Calculated properties

Task: estimate the r2SCAN+U result for ordered K0.5Na0.5PuBr4 [P2/m].
Answer: K 3p orbital occupancy per atom 6.0, band center ε_3p − E_VBM of occupied K states -12.22 eV, Pu 6d orbital occupancy per atom 1.8, Pu 5f orbital occupancy per atom 5.3, band center ε_5f − E_VBM of occupied Pu states -0.51 eV and Br 4p orbital occupancy per atom 5.4